Calculated properties

* ErIrP [Pnma, orthorhombic]: PBEsol ρ 13.31 g/cm³, energy relative to competing phases 6 meV per atom, DOS at the Fermi level 0.46 per eV per atom